Within PBEsol, Sn substituting for Li in Li2O (space group Fm-3m) (1 in 16) is found to have a substitutional energy of 5.54 eV.
Within PET-OMat-S (machine-learned potential), a neutral Ta vacancy in Ta-W-Cr compound TaWCr4 (space group #216) (24-atom simulation cell, with respect to the elemental phases) is found to have an E_f of 4.24 eV.
The (11-20) surface plane of yttrium indium tin bromide YInSnBr6 (space group #149) (7.4 Å thick film) was studied in LDA, where its ionization potential equals 6.16 eV.
Within mBEEF, the barium strontium silicide BaSrSi4 (space group #10) is found to have an average DOS within approximately ±0.4 eV of the Fermi level of 0.173 states/eV per atom and a BaSi2–SrSi2 mixing energy (P-3m1 endmembers as reference) of 3.518 meV per atom.